| Crystal | Functional | Al-Br bond length in the transition state (breaking bond) [angstrom] | Magnitude of the TS imaginary frequency with the slab atoms held fixed [1/cm] | net Bader charge of the adsorbate at the transition state [e] | ZPE difference between transition state and initial state [eV] |
|---|---|---|---|---|---|
| the reaction Al(CH3)BrCl* → Al(CH3)Cl* + Br* on Al-terminated D023-ZrAl3(110) | rev-vdW-DF2 | 3.06 | 43 | -1.19 | -0.01 |